Simulation summary

- amine-functionalized monoclinic HfO2(001) (3.8 bridging NH2 per nm², 3.8 bridging OH per nm²), band of the antisymmetric Si-C stretch of CH3 bonded to Si (mixed with the rock of CH3 bonded to Si; 2 modes per cell) at the reacting site after the step N-H* + SiMe3(NMe2) → N-SiMe3* + HNMe2, 1.1 nm² cell: rev-vdW-DF2 (remark: such values missed their lab check in r2SCAN+rVV10; the product may have lower forms) intensity-weighted mean harmonic frequency 668 cm-1
- initially bare GaN(10-10), after replacing 2 N by 3 O at 4.1 places per nm², 0.99 nm² cell: r2SCAN+rVV10 back-bond scission count per cell 0
- 2H-molybdenum(IV) selenide, Rh_{Mo}: HSE (remark: less sure for a partly filled d or f shell) (0/+1) donor level above the valence band 0.41 eV, (0/+1) donor level below the conduction band 1.01 eV, (-1/0) acceptor level above the valence band 0.96 eV, (-1/0) acceptor level below the conduction band 0.45 eV
- bare C54-phase TiSi2(001), C atom (bonded to 2 F, and to 2 Si and 2 Ti of the surface) of intact adsorbed CF2, coverage 0.64 per nm²: r2SCAN on r2SCAN+rVV10 geometries (remark: the thin slab distorts; the surface is metastable, as it has a lower form; at best metastable, as a reacted form is lower) ground-state q_Bader(C) -0.36 e, Bader charge of C with the core hole (hole charge included) -0.64 e, core-hole-induced increase in the adsorbate's Bader electron count (overestimates CT) 0.81
- a-ZrSiO4, reaction Si-O + NH3 → Si-NH2 + H-O of one molecule with one Si-O bond, at one 1.64 Å bond picked as typical, with the attacked Si bonded to 4 O, and the leaving O to 1 Si and 2 Zr at angles of 113° and 132° to the bond: r2SCAN on r2SCAN+rVV10 geometries (remark: the same calculation in r2SCAN+rVV10 missed its lab check on reaction energies; a learned potential made the glass; other bonds change too; the search is unsure in glasses with a metal) net reaction energy E_rxn (reference: molecule in vacuum and empty glass matrix, negative values favorable) 1.41 eV
- polar orthorhombic (Pca21) ZrO2 with Ge on 3.12% of the cation sites and Sn on 3.12% of the cation sites, stress-free, one quasi-random Zr30GeSnO64 cell, lowest unconstrained path found for polarization reversal in 32 formula units: DFT-LDA (remark: not checked against measurements) ΔEsw (switching barrier) 16.4 meV per formula unit
- amorphous In-Ga-Zn oxide (In:Ga:Zn = 5:1:6), O atom (neighbours Ga at 1.85 Å (which has 4 O), Zn at 1.97 Å (4 O), Zn at 2.10 Å (4 O), In at 2.24 Å (6 O); 3.59 Å from the defect) at an O vacancy (charge 0; the missing O was bonded to 2 In and 2 Zn; nearest metals In at 1.8 Å, In at 1.9 Å, Zn at 2.0 Å, Zn at 2.6 Å and Ga at 3.7 Å): r2SCAN ΔSCF (remark: not checked against measurements; a learned potential made the glass) O 1s core-level shift (CLS) from the mean O binding energy in the pristine film 0.73 eV
- baddeleyite-type (P21/c) ZrO2 with Mg substituting 3.12% of the cations, dopant-compensating vacancies on 1.56% of the O sites and additional uncompensated vacancies on 1.56% of the O sites, stress-free, one quasi-random Zr31MgO62 cell: r2SCAN+rVV10 (remark: not checked against measurements) mean strain-clamped static permittivity, electronic plus ionic 19.3, ε∞ (mean) 4.97, smallest principal component of the clamped static dielectric tensor 16.1, intermediate principal value of the clamped static dielectric tensor 20.2, maximum principal value of the clamped static dielectric tensor (constant strain) 21.5
- a regular Al-O bond near the interface of Al2O3 on Ge(001), 0.9 Å into the amorphous Al2O3 from interface 1, the upper (001) face of Ge against Al2O3, total charge 0, reaction: Al-O + HF → Al-F + H-O: r²SCAN (remark: one path at one site in one model; a route with other bond changes is lower; the end is hardly a minimum; not checked against measurements) Ea,rev 0.01 eV
- hexagonal lanthanum sesquioxide, F_{O}, on the O site with 6 La neighbours at a mean 2.73 Å, net spin 0 μB at charge +1 and 1 μB at charge 0: r²SCAN (remark: the host also self-traps holes; such energies were too low in their lab check) photon energy of vertical emission on hole capture at charge 0, if radiative 3.36 eV
- unsupported 8-cation-layer (101) slab cleaved from ferroelectric o-Hf0.5Zr0.5O2 (Pca21), polar axis c, Hf and Zr in alternate planes, with 1 × (O²⁻ added on the positive face and O²⁻ taken off on the negative face) per 37 Å² cell: r2SCAN on r2SCAN+rVV10 geometries (remark: not checked against measurements; includes the effect of the field from its faces' net charge; the bare film is only metastable; it may have no barrier to the lower form; only metastable) energy change relative to the bare film per pair of surface charges added (negative = favorable) 0.607 eV
- amorphous In-Zn oxide (In:Zn = 5:1), In atom (with a share of the trapped electrons; neighbours O at 2.15, 2.31 and 2.47 Å; nearest metal In at 2.91 Å; 2.2 Å from the defect) at an O vacancy holding one H (charge -1; as H on metal; the missing O was bonded to 4 In; nearest metals In at 2.0 Å, In at 2.2 Å, In at 2.3 Å, In at 2.4 Å and Zn at 3.3 Å): r²SCAN (remark: a learned potential made the glass; it may ionize in a larger cell; metals trap two of the electrons, and in HSE06 such forms are almost never as stable as charge +1) additional s electron count in the atom's sphere compared with its defect-free value 0.30